Simulation summary

Crystal & Space group & System & experimental value & Functional & Remark & Result \\
\hline
Ca$_3$AsSb & Pmm2, #25 & - & - & LAK & - & bulk elastic modulus 31 GPa \\
Ba$_2$PbSnO$_6$ & P4/mmm, #123 & under uniaxial strain of +0.5% in the [110] direction & - & DFT-r2SCAN & - & a-axis lattice constant 5.974 Å; unit cell dimension c 4.210 Å; volumetric mass density 7.697 g/cm^3; average nearest-neighbour interatomic distance 2.256 Å; distance from tin to the closest atom in its first coordination shell 2.053 Å; first-shell Sn bond distance (max.) 2.105 Å \\
CdZnSSe & Pmm2, #25 & +1% (010) biaxial strain & - & DFT-PBE & - & lowest Γ-point phonon frequency excluding acoustic modes (imaginary reported as negative) 61.21 cm^-1 \\
W4S7Se & Cm & - & - & DFT-PBE & doubtful: it includes the strain energy of another functional's geometry & E$_{form}$ -0.8 eV/atom \\
FeCo6Pt7 & P4/mmm & -1.5% biaxial strain in the (001) plane & - & DFT-PBE & - & calculated E$_{gap}$ 0.0 eV \\
Sn$_3$Si$_4$Ge$_7$ & R3m, #160 & -0.8% (0001) biaxial strain & - & PET-MAD-S 1.6 (machine-learned potential) & - & V/N 24 Å^3/atom \\
HfZrC$_2$ & R$\bar{3}$m, #166 & +1% (0001) biaxial strain & - & PET-MAD-S 1.6 (machine-learned potential) & - & elastic strain energy 3.610 meV per atom; avg. in-plane stress (+ = tension) 4.464 GPa \\
H12CuSiN2O6 & P-1, triclinic & - & - & DFT-r2SCAN & doubtful: it includes the strain energy of another functional's geometry & E$_{form}$ -1.0 eV/atom \\
fluorite cadmium fluoride & - & +1% (111) biaxial strain & unstrained CdF2 (cubic fluorite, Fm-3m): band gap = 8.0 eV & PBE0@PBE & - & calculated E$_{gap}$ 5.7 eV \\
SnGe2Si7 & R3m & - & - & PET-OMat-S (machine-learned potential) & - & bulk elastic modulus 73 GPa \\
GaAl$_2$As$_3$ & P$\bar{3}$m1, #164 & - & - & RPBE+D3+SOC & - & mean density of states in a window of roughly ±0.4 eV centred on E$_F$ 0.417 states/eV per atom \\
titanium tribromide & - & 2D form, uniaxially strained by +1.5% along a shortest lattice vector & - & PET-OMat-S (machine-learned potential) & - & elastic strain energy -0.793 meV per atom; in-plane uniaxial stress (+ tensile, − compressive) 0.129 N/m \\
PbBi$_6$Se$_{10}$ & R$\bar{3}$m, #166 & - & - & PBE+D3(BJ) & - & volumetric mass density 7.786 g/cm^3; average nearest-neighbour interatomic distance 2.921 Å; a-axis lattice constant 4.164 Å; unit cell dimension c 95.91 Å; average distance from the Se site to its first coordination shell 2.979 Å \\
Ga$_2$AsSb & P$\bar{4}$m2, #115 & - & - & LDA (VWN) & doubtful: the k-mesh, or the interpolation on it, may be too coarse & mean density of states in a window of roughly ±0.2 eV centred on E$_F$ 0.376 states/eV per atom \\
Ti$_4$TeS$_3$ & P$\bar{6}$m2, #187 & strained +1.5% in shear between [1$\bar{1}$00] and [11$\bar{2}$0] & - & DFT-r2SCAN & - & mean density of states in a window of roughly ±0.2 eV centred on E$_F$ 0.617 states/eV per atom; elastic strain energy 0.689 meV per atom; shear component of the stress tensor 0.884 GPa \\
sodium hydrogen selenate & P2$_1$/c, #14 & with the lattice vectors of NaHSO$_4$ & - & DFT-r2SCAN & doubtful & harmonic average of the effective mass of holes over crystal directions 5.361 mₑ \\